Formula & Space group & Case & Method & Remark & Result \\
\hline
NaCu3S2 & R-3m & - & HSE06 & doubtful & calculated electronic band gap 0.84 eV \\
ZrS & P4/nmm & under uniaxial strain of -2% in the [100] direction & HSE12s & - & DOS within ~0.2 eV of EF 0.487 states/eV per atom; mean Fermi velocity ⟨vF⟩ 5.791 10⁵ m/s \\
NbCoGe & Pnma & under uniaxial strain of +1.5% in the [001] direction & PBEsol & - & volume per atom 13.8 Å³/atom \\
C4H6I2N2Zn & Cmcm & under 4 GPa & r2SCAN+rVV10 & - & calculated minimum direct band gap 3.720 eV \\
Ir8Ni & I4/mmm & -1.5% uniaxial strain along [100] & r2SCAN & - & volume per atom 13.8 Å³/atom \\
TaNb2CN2 & P3m1 & - & r2SCAN & - & DOS within ~0.2 eV of EF 0.398 states/eV per atom \\
Zr3AlC & Pm-3m & -1% biaxial strain in the (001) plane & r2SCAN & - & mass per unit volume 5.713 g/cc; nearest-neighbor distance averaged over all atoms 2.429 Å; d_min(Zr–first shell) 2.237 Å; first-shell Zr bond distance (max.) 2.270 Å; out-of-plane strain normal to (001) 0.492 % \\
Cd6SSeTe4 & P-3m1 & - & vdW-DF2 & - & formation energy -0.34 eV per atom \\
Rh3NiAl6 & Amm2 & - & r2SCAN & doubtful: it includes the strain energy of another functional's geometry & formation energy -0.82 eV per atom \\
ScTiRu6B & P4_2/mmc & - & r2SCAN & - & formation energy -0.30 eV per atom \\
TaW2Se4Te2 & P3m1 & - & mBEEF & doubtful: it includes the strain energy of another functional's geometry & formation energy -0.36 eV per atom \\
Ti3Co13 & P-6m2 & under 4 GPa & PBEsol & - & DOS within ~0.4 eV of EF 1.149 states/eV per atom; near-EF spin polarization -34.87 %; max. atomic spin moment ms 1.524 μ_B \\
ordered In0.625Al0.375P0.5Sb0.5 & R3m & - & BEEF-vdW & - & formation energy -0.17 eV per atom \\
Ti2Tl3 & Fdd2 & shear strain of +3.6% between the [001] and [010] directions & r2SCAN & - & nearest-neighbor distance averaged over all atoms 2.911 Å; d_min(Tl–first shell) 2.893 Å \\
Ba5Bi2OSe & P4/mmm & - & HSE06 & - & calculated minimum direct band gap 1.068 eV \\
CaSiP2O8 & C2/c & - & HSE06 & - & calculated minimum direct band gap 7.924 eV; median optical transition energy 14.57 eV \\
MgZn3Se2Te2 & Cmm2 & - & r2SCAN & - & volume per atom 26.6 Å³/atom \\
AlIn5P6 & P31m & - & r2SCAN & - & mass per unit volume 4.402 g/cc; nearest-neighbor distance averaged over all atoms 2.474 Å; length of lattice vector a 7.123 Å; cell length c 6.756 Å; mean bond length between the P site and its 4 nearest neighbours 2.525 Å \\
ZrIr6Al & P4/mmm & under uniaxial strain of -1% in the [001] direction & r2SCAN & - & calculated electronic band gap 0.00 eV \\
In6N2P3As & Cm & - & r2SCAN & - & volume per atom 22.3 Å³/atom \\
Ir4PtNi & Pm & - & r2SCAN+rVV10 & - & calculated electronic band gap 0.00 eV \\
ordered In0.25Ga0.75As0.75Sb0.25 & R3m & - & GFN1-xTB (tight binding) & - & volume per atom 25.6 Å³/atom \\
CoZn & Pmmn & in the PdZn lattice & PBEsol & - & calculated electronic band gap 0.00 eV \\
ordered Zr0.2Ti0.8Se2 & P-3m1 & under 1 GPa & HISS & doubtful & calculated electronic band gap 0.39 eV \\